First-principles data

amorphous InGaZnO4 cooled from the melt at 270 K/ps, In atom (with a share of the trapped electrons; neighbours O at 2.15, 2.20, 2.20 and 2.24 Å; nearest metal Zn at 2.83 Å; 1.75 Å from the defect) at an O vacancy (charge 0; the missing O was bonded to 1 In and 2 Zn; nearest metals Zn at 1.4 Å, In at 1.7 Å, Zn at 1.8 Å, In at 3.2 Å and Zn at 3.5 Å)
functional: HSE06 ΔSCF on r²SCAN geometries
remark: not checked against measurements; a learned potential made the glass; the structure isn't a minimum in HSE06
core-level In 3d binding-energy shift (relative to its element's mean in the defect-free film): 0.10 eV

β-Si3N4, S-on-N substitution (S_{N}), charge-state-specific ground-state geometry
functional: DD-r²SCAN
remark: a doubtful state; its two charges lie on unlike sites or axes; not checked against measurements
transition level above valence band (-1/-3): 5.35 eV
pressure coefficient of the transition level's height above the valence band (-1/-3): -24 meV/GPa
pressure coefficient of the transition level's depth below the conduction band (-1/-3): 38 meV/GPa

OH-terminated α-cristobalite SiO2(101), 4.9 single SiOH/nm², reaction Ru(chd)(CO)3 → Ru(chd)(CO)2* + CO (neutral ligand's displacement; chd = 1,3-cyclohexadiene), 1.63 nm² slab cell
functional: r²SCAN+rVV10
remark: not checked against measurements
activation barrier (from the adsorbed state): 1.54 eV
transition-state energy (relative to the separated reactants): 0.89 eV
reverse barrier (from the adsorbed products): 0.15 eV
overall barrier (largest rise from any state to a later one, desorption included): 1.57 eV

*MoOBr → *MoBr + *O over Mo(111)
functional: r²SCAN+rVV10//rev-vdW-DF2
remark: this method puts whole depositions too far uphill
reaction energy (each species adsorbed separately): 0.12 eV

Pca2₁ Hf0.5Zr0.5O2 with 6.25% Y on cation sites, compensated by vacancies on 1.56% of O sites, (111) thin film under -2% biaxial strain, one quasirandom Hf15Zr15Y2O63 supercell
functional: r²SCAN+rVV10
effective coordination number of Y: 6.4
mean bond length of Y: 2.242 Å
effective coordination number of Hf: 6.7
mean bond length of Hf: 2.117 Å
effective coordination number of Zr: 6.6
mean bond length of Zr: 2.129 Å

(Nb, N)-codoped HfO2 in the antipolar Pbca structure (3.12% cation and 1.56% anion substitution, respectively), no applied stress, one SQS realization with cell contents Hf31NbO63N
functional: r²SCAN+rVV10
effective coordination number of N: 2.0
mean bond length of N: 1.939 Å

α-Al2O3 (space group R-3c), N at an interstitial site (N_{i}), Δμ_i = 0 for all elements, relative to the elemental phases
functional: rev-vdW-DF2 with HSE06 band edges
remark: a lower state may be missing; not checked against measurements
formation energy with Fermi level in mid gap: 6.91 eV
most stable charge with Fermi level in mid gap: -1 e

Ru(acetylacetonate)(CO)2 adsorbate on the Ru(0001) slab, acac: acetylacetonate
functional: RPBE//rev-vdW-DF2
remark: the same calculation in rev-vdW-DF2 missed its lab check
formation energy (against Ru(s), CH4(g), H2O(g) and H2(g)): 9.83 eV